First-principles data

| Crystal | Space group | System | Theory | Work function [eV] |
|---|---|---|---|---|
| ScGa3(20-21) surface | P63/mmc | - | r2SCAN | 4.12 |
| K7Sc15S18(0001) surface | R-3 | - | r2SCAN+rVV10 | 2.01 |
| ScNi4As2(210) surface | P42/mnm | no spin | r2SCAN | 3.99 |
| Ac2NTe(103) surface | P4/nmm | - | PBEsol | 2.46 |
| A15 Nb3Ge(221) surface | Pm-3n | - | r2SCAN+rVV10 | 3.89 |
| ZrTaN2(10-11) surface | P63/mmc | - | r2SCAN | 3.04 |
| Sr2Al3O6 | I-43m | (110) surface | r2SCAN | 3.04 |
| A15 Mo3Ge(100) surface | - | - | r2SCAN | 4.34 |
| ZrRuB | Pmma | (211) surface | r2SCAN | 4.03 |
| Ni3Ga2Al(10-10) surface | P-3m1 | no spin | r2SCAN | 4.69 |
| MnCr2N3(11-22) surface | P6322 | - | r2SCAN | 3.99 |
| LiRh4InGa4(121) surface | P4/m | - | r2SCAN+rVV10 | 4.65 |
| RhCu2Be3 | P4/mmm | (103) surface | r2SCAN | 5.00 |
| Ni2IrPt(10-17) surface | R-3m | - | r2SCAN | 4.96 |
| ScCo2B2(105) surface | I4/mmm | no spin | r2SCAN | 3.63 |
| MgCu2-type ScAl2(211) surface | - | - | r2SCAN | 3.89 |